Computed values

Crystal & Symmetry & System & Method & Remark & Smallest-magnitude principal value of the ¹⁴N hyperfine tensor [MHz] & ¹⁴N HFC principal value Aii (second largest in magnitude) [MHz] & A(¹⁴N) principal value (largest in magnitude) [MHz] & Part of the ¹⁴N hyperfine constant a_iso due to core-electron spin polarization [MHz] \\
\hline
beta-Si3N4 & - & N-on-Si antisite defect (N(Si)), charge -2, spin 1/2, about C1 symmetry, nucleus: N with 1 N at 1.43 Å and 2 Si at 1.73 to 1.78 Å, 1.43 Å from the atom with the most spin & HSE06 & - & 3.99 & -6.98 & -7.53 & -2.71 \\
wurtzite AlN & P63mc & As on N's site, charge +2, spin 1, about Cs symmetry, nucleus: N with 4 Al at 1.84 to 1.90 Å, 3.28 Å from the atom with the most spin, mean of 2 alike & HSE06 & - & 0.77 & 0.83 & 5.26 & -1.39 \\
Si2N2O & Cmc21 & C on N's site next to interstitial H, charge -1, spin 1/2, about C1 symmetry, nucleus: N with 3 Si at 1.68 to 1.74 Å, 2.27 Å from the atom with the most spin & HSE06 & this charge is never the stable one & 6.05 & 6.29 & 11.1 & -1.34 \\
wurtzite GaN & P63mc & Ga on N's site, charge 0, spin 1, about C3v symmetry, nucleus: N with 4 Ga at 1.92 to 1.97 Å, 3.39 Å from the atom with the most spin, mean of 3 alike & HSE06 & - & 2.05 & 2.12 & 4.87 & -0.77 \\
hexagonal BN & - & vacant N site (Va(N)), at the measured lattice, charge 0, spin 1/2, about Cs symmetry, nucleus: N with 3 B at 1.44 to 1.46 Å, 1.44 Å from the atom with the most spin, mean of 2 alike & HSE06 & - & 4.21 & 4.79 & 7.02 & -0.01 \\